Calculated properties

SiOCH model surface of methylated a-SiO<sub>2</sub> (2.8 Si-CH<sub>3</sub>/nm², 1.4 OH/nm²), HfCl4 adsorbed on a full inhibitor layer of (dimethylamino)trimethylsilane (bound by SiMe3(NMe2) + H* → SiC3H9* + C2H7N; 0.7 per nm²), A = 1.45 nm² per cell / ωB97M-V//r²SCAN+rVV10 (remark: not checked against measurements; one patch of a glass that a learned potential made; the slab may have a lower form) / molecular adsorption energy (negative if bound) -0.50 eV
Ga<sub>2</sub>O<sub>3</sub> (amorphous), O atom (bonded to 4 Ga; 2.39 Å from the defect) at an O vacancy holding one H (charge +1; as H on metal; the missing O was bonded to 3 Ga; nearest metals Ga at 1.7 Å, Ga at 2.0 Å, Ga at 2.0 Å, Ga at 2.9 Å and Ga at 3.1 Å) / r2SCAN (remark: such values missed their lab check; a learned potential made the glass) / quadrupole coupling C_Q of ¹⁷O 3.96 MHz / field-gradient asymmetry η 0.41
C<sub>2</sub>H<sub>4</sub>/Si(100)-(2×1) with NH<sub>2</sub> and H on opposite ends of each dimer and every NH<sub>2</sub> on the same side of the row, coverage 0.85 per nm², reacted: 2 of its C on 1 Si, inserted into a surface bond, and in the surface 1 Si-Si bond opened / r²SCAN+rVV10 (remark: not checked against measurements; other products may be lower) / reactive adsorption energy from the gas (negative if exothermic) -1.33 eV
amorphous mixed oxide of indium, gallium and zinc in the atomic proportions 4:2:3, Zn atom (bonded to 5 O; to 4 O without the defect; 2.58 Å from the defect) at interstitial H (charge -1; as a hydroxyl; nearest metals Zn at 2.3 Å, Ga at 2.5 Å, Zn at 2.6 Å, In at 2.8 Å and Zn at 2.9 Å) / r2SCAN (remark: such values missed their lab check; a learned potential made the glass; it may ionize in a larger cell; metals trap two of the electrons, and in HSE06 such forms are almost never as stable as charge +1; includes a lasting rearrangement of the glass) / quadrupole coupling C_Q of ⁶⁷Zn 9.4 MHz / field-gradient asymmetry η 0.78
vacancy-compensated Ca-doped Hf<sub>0.5</sub>Zr<sub>0.5</sub>O<sub>2</sub> (monoclinic, P21/c) with 9.38% Ca on cation sites and 4.69% vacancies on O sites, 0 GPa, Zr<sub>15</sub>Hf<sub>14</sub>Ca<sub>3</sub>O<sub>61</sub> quasirandom supercell, single configuration / r2SCAN (remark: not checked against measurements) / shortest edge of the pseudocubic cell 5.174 Å / middle edge of the pseudocubic cell 5.195 Å / longest edge of the pseudocubic cell 5.331 Å
bare Mo(110) versus amorphous Si3N4 with 4.3 NH2 and 4.3 NH per nm², initial uptake of bis(ethylbenzene)molybdenum after the inhibitor butanal (100 Pa; a layer with a one-molecule gap in each cell wherever it stays), precursor at 10 Pa / transition-state theory on optB88-vdW//r²SCAN+rVV10 (no better than guessing on published processes) (remark: r2SCAN+rVV10 missed its lab check on sticking probabilities; first steps on ideal surfaces, not a film's selectivity; one patch of a glass that a learned potential made; the slab has a lower form; this approach missed its lab check on selectivity; uptake on Mo(110) may be too high; uptake on Si3N4 is rough) / log10 of the uptake rate on Mo(110) over that on Si3N4 (150 °C) -1.7 / log10 of the uptake rate on Mo(110) over that on Si3N4 (250 °C) -1.2 / log10 of the uptake rate on Mo(110) over that on Si3N4 (350 °C) -0.9
SrRh2P2 (I4/mmm), r2SCAN structure / LAK / product ρλ of resistivity and mean free path (constant mean free path, along a) 12.3 ×10⁻¹⁶ Ω m² / product ρλ of resistivity and mean free path (constant mean free path, along c) 19.3 ×10⁻¹⁶ Ω m² / product ρλ of resistivity and mean free path (constant mean free path, from the conductivity's mean over directions) 14.0 ×10⁻¹⁶ Ω m²
Ge-substituted Pca2₁ ZrO<sub>2</sub>, 6.25% of cation sites, one Zr<sub>30</sub>Ge<sub>2</sub>O<sub>64</sub> quasi-random supercell as a single-domain (001) film, equibiaxial strain of 0%, Voigt axes set with 1 on the long axis and 3 on the polarization vector counted from the fluorite structure / r²SCAN+rVV10 (remark: not checked against measurements) / elastic constant C44 80 GPa / elastic constant C55 63 GPa / elastic constant C66 102 GPa
the reaction CN* → C* + N* on Co(0001) / harmonic transition-state theory on RPBE//rev-vdW-DF2 / log10 of the forward rate constant in s⁻¹ (200 °C) -8.4 / log10 of the forward rate constant in s⁻¹ (300 °C) -4.7 / log10 of the forward rate constant in s⁻¹ (400 °C) -2.1 / log10 of the backward rate constant in s⁻¹ (300 °C, per site at unit coverages) 0.7
HfN (Fm-3m, no. 225), randomly distributed substitutional C on N sites, concentration 12% on the nitrogen sublattice, 5.8 per 100 sites overall / PBEsol / typical distance from C to the nearest C 3.20 Å / typical distance from C to the nearest N 3.18 Å / typical distance from C to the nearest Hf 2.23 Å / typical distance from N to the nearest N 3.16 Å / typical distance from N to the nearest Hf 2.24 Å / typical distance from Hf to the nearest Hf 3.17 Å
near-interfacial V_O in model 2 of an amorphous SiO<sub>2</sub>/InGaZnO<sub>4</sub> bilayer, both layers amorphous, 0.5 Å into the amorphous InGaZnO4 from interface 2, total charge +1, reaction: H in the O vacancy → the vacancy + H on a nearby anion / r²SCAN + harmonic transition-state theory (remark: one path at one site in one model; may include a change elsewhere in the stack; only H's modes are counted, with one too many at the saddle; no tunnelling; not checked against measurements) / kinetic isotope effect on the forward rate, hydrogen over deuterium (at 125 °C) 1.8 / kinetic isotope effect on the forward rate, hydrogen over deuterium (at 400 °C) 1.3 / kinetic isotope effect on the reverse rate, hydrogen over deuterium (at 125 °C) 3.4 / kinetic isotope effect on the reverse rate, hydrogen over deuterium (at 400 °C) 1.9
Zr<sub>2</sub>Si (I4/mcm, no. 140), Si excess of 0.2 at.% / PBEsol + transition-state theory with r²SCAN vibrations (remark: the same calculation in r2SCAN missed its lab check on diffusion in compounds; a lower path may exist) / Arrhenius activation energy at 300 °C of the net-transport (not tracer) diffusivity of Zr (in the basal plane) 4.70 eV / log10 of the net-transport (not tracer) diffusivity of Zr in cm²/s at 100 °C (in the basal plane) -64.6 / log10 of the net-transport (not tracer) diffusivity of Zr in cm²/s at 300 °C (in the basal plane) -42.5 / log10 of the net-transport (not tracer) diffusivity of Zr in cm²/s at 400 °C (in the basal plane) -36.4
dissociative electron ionisation of an isolated MoCl(CO)3 molecule into Mo(CO)3⁺, atomic chlorine and 2 outgoing electrons / ωB97M-V//ωB97X-D3(BJ) (remark: not checked against measurements) / thermochemical threshold energy at 0 K 11.49 eV
m-HfO<sub>2</sub>, N-on-O substitution (N<sub>O</sub>), at the O site with 3 Hf neighbors (average distance 2.08 Å), spin moment 1 μB in the +2 charge state and 0 μB in the +1 charge state, with the +2 charge state in a metastable structure / DD-r²SCAN (remark: one charge is never the lowest (negative U); the host also self-traps holes; such values missed their lab check) / vertical emission energy if radiative (hole capture at charge +1) 0.67 eV / vertical photoionization energy (hole release from charge +2) 3.48 eV
aqueous cleavage of the Sb-O bond of Sb(OH)2-OSb(OH)2 (a cluster model of the native oxide of a III-V compound of Sb) by H3PO4, plus 3 explicit H2O, etchant conc. 1 M, proceeding associatively / B3LYP-D4/C-PCM (remark: this method missed its lab check) / Gibbs energy rise at 25 °C (between the two points that set ωB97M-V's barrier) -4.0 kJ/mol
the reactant complex of the gas-phase abstraction Ru(PhEt)(chd) + CH3 → Ru(cyclo[C(CH2CH2)CHCHCHCHCH])(chd) + CH4, doublet; PhEt: ethylbenzene, chd: 1,3-cyclohexadiene / PW6B95-D3(BJ)//ωB97X-D3(BJ) (remark: not checked against measurements) / enthalpy at 298 K relative to the separated reactants -4.3 kJ/mol
amorphous gallium zinc oxide with an atomic Ga:Zn ratio of 1:2, Zn atom (bonded to 4 O; 2.70 Å from the defect) at interstitial H (charge -1; as a hydroxyl; nearest metals Zn at 2.5 Å, Zn at 2.7 Å, Zn at 2.8 Å, Ga at 2.9 Å and Ga at 3.0 Å) / r2SCAN (remark: not checked against measurements; a learned potential made the glass; it may ionize in a larger cell; metals trap two of the electrons, and in HSE06 such forms are almost never as stable as charge +1; without the cell's charged background, about 0.2 eV higher per unit of positive charge; with the core hole its sign may differ) / initial-state Zn 1s binding-energy shift (relative to its element's mean in the defect-free film) -0.24 eV / initial-state Zn 1s binding-energy shift (relative to the same atom without the defect) 0.03 eV
amorphous mixed oxide of indium, gallium and zinc in the atomic proportions 1:3:2, Zn atom (neighbours O at 1.90, 1.92, 1.93 and 2.14 Å; nearest metal Zn at 2.84 Å; 2.73 Å from the defect) at interstitial H (charge +1; as a hydroxyl; nearest metals Ga at 2.5 Å, Zn at 2.7 Å, In at 2.8 Å, Ga at 3.4 Å and Ga at 3.4 Å) / LAK on r²SCAN geometries (remark: such values missed their lab check; a learned potential made the glass) / quadrupole coupling C_Q of ⁶⁷Zn 30.3 MHz / field-gradient asymmetry η 0.59
bare alpha-Al<sub>2</sub>O<sub>3</sub> (0001), I atom (bonded to Hf) of intact adsorbed HfI4, at a coverage of 0.73/nm² / r²SCAN ΔSCF on r²SCAN+rVV10 geometries (remark: not checked against measurements; at best metastable, as a reacted form is lower) / core-level I 3d5/2 binding-energy shift (relative to I bonded to Hf in gaseous HfI4) -2.45 eV / initial-state part of the I 3d5/2 shift (relative to I bonded to Hf in gaseous HfI4) -1.50 eV / final-state (screening) part of the I 3d5/2 shift (relative to I bonded to Hf in gaseous HfI4) -0.95 eV
gaseous RuMe2, name: dimethylruthenium / binary-encounter-Bethe (BEB) theory on Hartree-Fock orbitals with an ωB97M-V threshold (remark: not checked against measurements; Hartree-Fock's electronic state may differ from DFT's) / peak total electron-impact ionization cross section 12.4 Å² / electron energy at the peak of the ionization cross section 72 eV
GaP, O-on-P substitution (O<sub>P</sub>), minimum-energy configuration at every charge state / DD-r²SCAN (remark: not checked against measurements) / lowest principal value of the elastic dipole (positive if it expands the crystal) (charge -1, Fermi level at the valence band top) -15.8 eV / middle principal value of the elastic dipole (positive if it expands the crystal) (charge -1, Fermi level at the valence band top) -11.3 eV / highest principal value of the elastic dipole (positive if it expands the crystal) (charge -1, Fermi level at the valence band top) 0.8 eV
Ce-substituted Pca2₁ Hf<sub>0.5</sub>Zr<sub>0.5</sub>O<sub>2</sub>, 12.5% of cation sites, (001) epitaxial film, -2% biaxial strain, alloy modeled by one Hf<sub>14</sub>Zr<sub>14</sub>Ce<sub>4</sub>O<sub>64</sub> SQS / r²SCAN+rVV10 / volume per cation site 33.61 Å³ / mean polar displacement of the anions from their fluorite sites 0.277 Å / mean in-plane stress (positive if tensile) -9.3 GPa
amorphous mixed oxide of indium, gallium and zinc in the atomic proportions 1:3:6, O atom (bonded to 1 In, 1 Ga and 2 Zn; 2.91 Å from the defect) at an O vacancy holding one H (charge +1; as H on metal; the missing O was bonded to 1 Ga and 2 Zn; nearest metals Ga at 1.8 Å, Zn at 1.9 Å, Zn at 2.3 Å, Zn at 2.6 Å and Ga at 3.3 Å) / r2SCAN (remark: such values missed their lab check; a learned potential made the glass; the sign means little, as η is near 1) / quadrupole coupling C_Q of ¹⁷O -2.12 MHz / field-gradient asymmetry η 0.91
halite-structured AlN with a cation-site Be occupancy of 8.33% and an anion-site O occupancy of 8.33%, 0 GPa, Al<sub>44</sub>Be<sub>4</sub>N<sub>44</sub>O<sub>4</sub> quasirandom supercell, single configuration / LDA (remark: the same calculation in r2SCAN+rVV10 missed its lab check) / energy relative to the wurtzite phase 202.4 meV per formula unit